Task: estimate the HSE06 (partly with r2SCAN force constants) + T-matrix and Boltzmann transport result for Sb on Si's site in 4H-SiC (space group P63mc) (4H polytype, hexagonal (h) Si site, charge +1, no free-carrier scattering, 1e20 defects/cm³, averaged over directions) (remark: the same calculation in r2SCAN missed its lab check on dopants that give free carriers; from a small supercell, whose images affect the defect strongly).
Answer: lattice thermal conductivity at 300 K (with only the defect's mass change) 175 W/(m K)